Q: What does RPBE on rescaled rev-vdW-DF2 geometries give for fluorine ingress at the θ-CuAl2(001) surface with Al termination (the most weakly bound atom of an adsorbed layer of 5.5 F atoms/nm² (4 per cell), with the others left on the surface, from its most stable site on the surface to that up to 2.15 Å deep) (remark: not checked against measurements; the saddle leads to a state with another adatom moved)?
A: The overall barrier (without zero-point energy) is 1.95 eV.